{"compound": "diamond cubic Si", "system": "Sn-vacancy pair (Sn_Si–v_Si), charge +1, spin 1/2, about C2h symmetry, nucleus: Si with 3 Si at 2.34 to 2.39 Å and 1 Sn at 2.89 Å, 3.86 Å from the atom with the most spin, mean of 4 alike", "method": "r2SCAN on HSE06 geometries", "remark": "sensitive to the k-mesh; rough, as it's sensitive to the k-mesh; the isotropic part lacks core polarization", "isotropic ²⁹Si hyperfine coupling a [MHz]": -35.6, "axial ²⁹Si hyperfine coupling b (A∥ = a + 2b) [MHz]": -6.27}
{"compound": "4H-SiC", "space_group": "P6_3mc, No. 186", "system": "Co-on-Si substitution (Co_Si), 4H polytype, charge 0, spin 1/2, on the hexagonal site of Si, about Cs symmetry, nucleus: Si with 4 C at 1.88 to 1.89 Å, 3.12 Å from the atom with the most spin, mean of 3 alike", "method": "PBEsol on HSE06 geometries", "remark": "may be spin-contaminated; the isotropic part lacks core polarization", "isotropic ²⁹Si hyperfine coupling a [MHz]": -20.3, "axial ²⁹Si hyperfine coupling b (A∥ = a + 2b) [MHz]": -1.72}